Computed values

compound, symmetry, case, functional, result, observed
tetragonal Ti2Ba3S7, "I4/mmm, tetragonal", -, DFT-LDA, electronic density of states near the Fermi level (within about 0.4 eV) 0.273 states/eV per atom, -
orthorhombic Ir2VTaO8, "Immm, orthorhombic", ε_biax = -1% in the (001) plane, AM05, electronic density of states near the Fermi level (within about 0.4 eV) 0.408 states/eV per atom; spin polarisation near the Fermi level 28.22 %; largest on-site spin moment 0.989 Bohr magnetons, -
Sr3CaBi6, C2, -, DFT (PBEsol), electronic density of states near the Fermi level (within about 0.4 eV) 0.422 states/eV per atom; Hill shear modulus 17.15 GPa; E_Hill 44.85 GPa; maximum zone-centre vibrational frequency of the computational cell 154.5 cm^-1; mixing energy relative to Ca2Bi3 and Sr2Bi3 in the Immm structure 3.550 meV per atom; Hill-averaged Poisson ratio 0.308, -
tetragonal V2ZrN3, "P4/mmm, tetragonal", -, DFT (PBEsol), electronic density of states near the Fermi level (within about 0.4 eV) 0.790 states/eV per atom; spin polarisation near the Fermi level 1.28 %; Hill shear modulus 150.4 GPa; E_Hill 381.0 GPa; elastic tensor component C11 471.0 GPa; elastic tensor component C12 227.1 GPa, -
Sr6Ag3AlSn2, C2, "+2% uniaxial strain along [001], other dimensions held", AM05, electronic density of states near the Fermi level (within about 0.4 eV) 0.705 states/eV per atom, -
Y4Ir2AgAuC2, I4/mmm, -, DFT (PBEsol), electronic density of states near the Fermi level (within about 0.4 eV) 0.363 states/eV per atom; Hill shear modulus 62.83 GPa; E_Hill 162.2 GPa; maximum zone-centre vibrational frequency of the computational cell 993.0 cm^-1; Hill-averaged Poisson ratio 0.290; aggregate compressional wave velocity VP 4.745 km s⁻¹, -
trigonal Sn4Ge7Si, "P3m1, trigonal", -, vdW-DF-cx, electronic density of states near the Fermi level (within about 0.4 eV) 0.155 states/eV per atom, -
orthorhombic PdNiCa2, "Immm, orthorhombic", -, BLYP, electronic density of states near the Fermi level (within about 0.4 eV) 0.466 states/eV per atom, -
rhombohedral VTa3Nb2, "R-3m, rhombohedral", -, HSE06 hybrid DFT, electronic density of states near the Fermi level (within about 0.4 eV) 0.920 states/eV per atom; maximum zone-centre vibrational frequency of the computational cell 312.1 cm^-1; mixing energy relative to NbV2 and NbTa2 in the Fd-3m structure -3.917 meV per atom, -
Ti2MgO4 spinel, "Fd-3m, cubic", "uniaxial ε_[001] = +2%, ε⊥ = 0", GFN1-xTB (tight binding), electronic density of states near the Fermi level (within about 0.4 eV) 1.143 states/eV per atom; strain-induced change in total energy 1.927 meV per atom; stress along the uniaxial loading direction (positive for tension) 2.733 GPa, -
Ga4Al3NSb6, R3m, -, r2SCAN meta-GGA, electronic density of states near the Fermi level (within about 0.4 eV) 0.078 states/eV per atom, -
monoclinic CuRh2Ir2, "Cm, monoclinic", -, DFT (PBEsol), electronic density of states near the Fermi level (within about 0.4 eV) 1.052 states/eV per atom; Hill shear modulus 154.3 GPa; E_Hill 395.7 GPa; maximum zone-centre vibrational frequency of the computational cell 228.9 cm^-1; Hill-averaged Poisson ratio 0.282; aggregate compressional wave velocity VP 5.594 km s⁻¹, -
monoclinic PbSnMgAs2, "Cm, monoclinic", -, optB88-vdW, electronic density of states near the Fermi level (within about 0.4 eV) 0.255 states/eV per atom, -
tetragonal Co2VNbTi8, "I4/mmm, tetragonal", ε_biax = +3% in the (001) plane, r2SCAN meta-GGA, electronic density of states near the Fermi level (within about 0.4 eV) 1.498 states/eV per atom, -
Mg9InAl2, P4/mmm, -, r²SCAN+rVV10, electronic density of states near the Fermi level (within about 0.4 eV) 0.389 states/eV per atom, -
rhombohedral Pb3TeSe8, "R-3m, rhombohedral", -, r²SCAN-L, electronic density of states near the Fermi level (within about 0.4 eV) 0.576 states/eV per atom, -
Ir2ZnZr, I4/mmm, -, BLYP, electronic density of states near the Fermi level (within about 0.4 eV) 0.337 states/eV per atom, -
orthorhombic Rh3IrMn2Ta2, "Fmmm, orthorhombic", -, DFT (PBEsol), electronic density of states near the Fermi level (within about 0.4 eV) 0.804 states/eV per atom; spin polarisation near the Fermi level -23.22 %; Hill shear modulus 132.0 GPa; E_Hill 337.2 GPa; maximum zone-centre vibrational frequency of the computational cell 251.2 cm^-1; largest on-site spin moment 2.291 Bohr magnetons, -
trigonal Al2TiSr3O9, "P-3m1, trigonal", ε_biax = +0.5% in the (0001) plane, DFT (PBEsol), electronic density of states near the Fermi level (within about 0.4 eV) 0.564 states/eV per atom; strain-induced change in total energy 0.601 meV per atom; average in-plane stress (σxx + σyy)/2 (tensile > 0) 1.648 GPa, -
Ta2HfSi3C6, P3m1, -, r2SCAN meta-GGA, electronic density of states near the Fermi level (within about 0.4 eV) 0.289 states/eV per atom, -
orthorhombic NiTaGe, "Pnma, orthorhombic", -, vdW-DF3-opt2, electronic density of states near the Fermi level (within about 0.4 eV) 0.555 states/eV per atom, -
monoclinic InAg2Cu2, "Cm, monoclinic", -, SG4, electronic density of states near the Fermi level (within about 0.4 eV) 0.278 states/eV per atom; mixing energy relative to Ag4In and Cu4In in the I4/m structure 52.67 meV per atom, -
Sc3Co6ZnIn2, C2/m, -, DFT-LDA, electronic density of states near the Fermi level (within about 0.4 eV) 0.839 states/eV per atom, -
rhombohedral VNb4ZrN6, "R3, rhombohedral", -, LDA (VWN), electronic density of states near the Fermi level (within about 0.4 eV) 0.333 states/eV per atom, -
orthorhombic Mn3B4, "Immm, orthorhombic", -, r²SCAN+rVV10, electronic density of states near the Fermi level (within about 0.4 eV) 0.304 states/eV per atom; spin polarisation near the Fermi level 2.75 %; largest on-site spin moment 2.503 Bohr magnetons, "ordered moment 2.92 μB (orthorhombic, for Mn, 4.2 K, Mn I site)"
monoclinic Ta10TiZr, "C2/m, monoclinic", -, DFT (PBEsol), electronic density of states near the Fermi level (within about 0.4 eV) 1.399 states/eV per atom; Hill shear modulus 56.22 GPa; E_Hill 153.0 GPa; maximum zone-centre vibrational frequency of the computational cell 186.8 cm^-1; mixing energy relative to TiTa5 and ZrTa5 in the Cmmm structure 4.322 meV per atom; Hill-averaged Poisson ratio 0.361, -
rhombohedral Ca2P, "R-3m, rhombohedral", -, rev-vdW-DF2, electronic density of states near the Fermi level (within about 0.4 eV) 0.538 states/eV per atom, -
tetragonal MgBaGe, "P4/nmm, tetragonal", -, r2SCAN meta-GGA, electronic density of states near the Fermi level (within about 0.4 eV) 0.117 states/eV per atom, -
monoclinic Ag4Br2I5Cl, "Cm, monoclinic", -, HISS, electronic density of states near the Fermi level (within about 0.4 eV) 0.374 states/eV per atom, -
monoclinic Ni10PtFe, "C2/m, monoclinic", "uniaxial ε_[010] = -2.4%, ε⊥ = 0", HSE06 hybrid DFT, electronic density of states near the Fermi level (within about 0.4 eV) 0.212 states/eV per atom; spin polarisation near the Fermi level -2.40 %; largest on-site spin moment 3.468 Bohr magnetons; strain-induced change in total energy 5.115 meV per atom; stress along the uniaxial loading direction (positive for tension) -6.152 GPa, -
orthorhombic WMoV2, "Pmmm, orthorhombic", -, HSEsol, electronic density of states near the Fermi level (within about 0.4 eV) 0.728 states/eV per atom; maximum zone-centre vibrational frequency of the computational cell 321.2 cm^-1; mixing energy relative to VMo and VW in the Cmmm structure 0.634 meV per atom, -
MgTaN2, R-3m, -, TM, electronic density of states near the Fermi level (within about 0.4 eV) 0.275 states/eV per atom, -